Computed values

Within DFT (PBEsol), Al-site Si in the Σ5 (310)/[001] symmetric tilt GB of NiAl with the CsCl structure (1.29 solute atoms/nm²) (remark: not checked against measurements) is found to have a segregation energy from the same sort of site in bulk NiAl (negative if bound) (most stable site) of -0.23 eV.